First-principles data

Formula; Symmetry; System; Theory; Remark; Result; expt.
Cu2Al3; P-3m1; +1.2% shear strain between [11-20] and [0001]; HSE06; -; theoretical E_g 0.00 eV; -
YRb2CsI6; R3; -; SOGGA; doubtful; electron effective mass 3.17 m_e; -
GaNi2Pt; P4/mmm; -; LDA; -; magnetization M 0.13 Bohr magnetons per atom; -
LaCuSi; P-6m2; -; PBEsol; -; "e-ph resistivity at 300 K (I ∥ ab) 39.94 μΩ cm; c-axis electron-phonon resistivity at 300 K 112.3 μΩ cm; electron-phonon coupling strength λ 0.408; conduction-electron mean free path at 300 K 5.571 nm"; -
SnCdSSe; P-6m2; -; r2SCAN+rVV10; doubtful: the gap is so narrow that the bands may be inverted; electron effective mass 0.10 m_e; -
AlCoIrTa; R3m; -; HSE06; -; largest local magnetic moment (spin contribution) 1.814 μ_B; -
Hf2ZrPt; P4/mmm; -; LDA; -; ΔE_f -0.56 eV/atom; -
γ′-AlNi3; -; biaxially strained by +1.6% in the (001) plane; AM05; -; magnetization M 0.15 Bohr magnetons per atom; unstrained AlNi3 (L12, Pm-3m): saturation moment per atom = 0.0575 μB
ordered Rb0.5K1.5NaSb; P3m1; -; HSE06; -; theoretical E_g 0.89 eV; -
ordered GaP0.25Sb0.75; P-4m2; -; PET-OMat-S+D3(BJ) (machine-learned potential); -; "mean κ_lat (T = 300 K) 13.83 W/mK; lattice contribution to the thermal conductivity normal to the c axis at 300 K 15.17 W/mK; lattice thermal conductivity in the c direction at 300 K 11.14 W/mK; Tr(κ_L)/3 at 300 K with zero isotopic mass variance 14.07 W/mK"; -
ordered Ga0.2Al0.8As0.2Sb0.8; R3m; biaxially strained by -1.5% in the (0001) plane; PBEsol; without LO-TO splitting; top zone-centre optical mode 355 cm⁻¹; -
W3Ti2; R-3m; biaxially strained by +3% in the (0001) plane; r²SCAN; without LO-TO splitting; top zone-centre optical mode 271 cm⁻¹; -